Within hybrid DFT (HSE06), the (0001) surface plane of SnAu2In2 [P-3m1, trigonal] (12.8 Å thick layer) (remark: doubtful: it includes the strain energy of another functional's geometry) is found to have a surface energy of 0.33 J/m2.
The (100) surface plane of ZnAgMn [P4/nmm, tetragonal] (4.2 Å thick layer) was studied in DFT (LDA) (remark: doubtful: it includes the strain energy of another functional's geometry), where its surface energy equals 2.45 J/m2.
The (010) surface plane of NiIr2 [Immm, orthorhombic] (12.9 Å thick layer) was studied in optB88-vdW (remark: doubtful: it includes the strain energy of another functional's geometry), where its surface energy equals 3.08 J/m2.
Within DFT (PBEsol), Cs4Cl3Br [I4/mmm] is found to have a volume of 42.4 Å³/atom.